Q: What does r2SCAN+rVV10 give for AlPS4 in I222?
A: The bulk modulus is 17 GPa.

Q: What does HSE06 give for K2Bi3Sc2TiOs3O18 in #143?
A: The magnetic moment per atom is 0.0 μB per atom.

Q: What does r2SCAN+rVV10 give for YMnB in Cmcm?
A: The max. atomic moment is 3.90 μB, the spontaneous magnetization is 0.00 T, the abs(P(E_F)) is 0.00 % and the min(E_non-FM) − E_FM is -104.8 meV per magnetic atom.

Q: What does r2SCAN+rVV10 give for HgCd2BeTe4 in I-4?
A: The ΔH_f is -0.4 eV atom⁻¹.